First-principles data

Formula, System, Method, Remark, Result
corundum (aluminum oxide), "yttrium–vacancy complex (Y_Al–v_O), charge state 0", r²SCAN, "such values missed their lab check, which had only other elements", "defect-induced change in the 2p binding energy of one aluminum atom 2.3 Å from the center of the defect (initial-state model, relative to the perfect crystal) -0.25 eV; defect-induced change in the 2p binding energy of one aluminum atom 2.4 Å from the center of the defect (initial-state model, relative to the perfect crystal) -0.04 eV; defect-induced change in the 2p binding energy of one aluminum atom 2.5 Å from the center of the defect (initial-state model, relative to the perfect crystal) -0.18 eV"
aluminum arsenide, "beryllium–vacancy complex (Be_Al–v_As), charge state 0", r²SCAN, "such values missed their lab check, which had only other elements; one k-point can split like atoms by about 0.3 eV", "ΔEB(Al 2p) relative to the perfect crystal (initial state, mean of 3 atoms 3.1 Å from the defect centre) 0.48 eV; ΔEB(Al 2p) relative to the perfect crystal (initial state, mean of 3 atoms 4.8 Å from the defect centre) -0.06 eV"
aluminum nitride, "sulfur–sulfur complex (S_N–S_N), charge state 0", r²SCAN, "such values missed their lab check, which had only other elements", "initial-state Al 2p core-level binding-energy shift relative to the perfect crystal (single atom 3.6 Å from the defect center, lower value of the 2 inequivalent sites at that distance) 0.09 eV; initial-state Al 2p core-level binding energy shift relative to the pristine crystal for an atom 3.6 Å from the defect center (higher value of 2 inequivalent site types at that distance) 0.24 eV; defect-induced change in the 2p binding energy of one aluminum atom 3.9 Å from the center of the defect (initial-state model, relative to the perfect crystal) -0.52 eV; defect-induced change in the 2p binding energy of one aluminum atom 6.0 Å from the center of the defect (initial-state model, relative to the perfect crystal) -0.40 eV"